Calculated properties

* hexagonal MnSe$_{2}$ (P6$_{3}$/mmc, no. 194): DFT-HSE06 (remark: not the ground state) net magnetization 1.00 μB per atom; vs observed: MnSe2 (P-3m1): saturation moment per atom = 1.3 μB (monolayer, film, approximate, MBE-grown on GaSe-seeded GaAs)
* orthorhombic In$_{3}$VNb$_{2}$Hf$_{6}$ (Cmmm, no. 65): DFT-PBEsol net magnetization 0.09 μB per atom